First-principles data

With r²SCAN+U with independent particles and r²SCAN+U's gap, we obtain for orthorhombic CuFeO₅P in Pnma (gap: own, wavelength: 589, thickness: 30) an absorption coefficient at 589 nm of 3.10 per μm, a theoretical maximum solar cell efficiency for a film 30 nm thick of 7.4 % and an electronic contribution to the relative permittivity at the independent-particle level of 4.53.
With r²SCAN, we obtain for tetragonal LaCaLi₅Te₂ in P4/nmm a ΔR between polarizations at 800 nm of 5 points.
With r²SCAN, we obtain for hexagonal LiNaC₁₂ in P6/mmm a G of 111 GPa and an E of 267 GPa.
With HSE, we obtain for YInS2 in R-3m a calculated energy gap of 1.54 eV.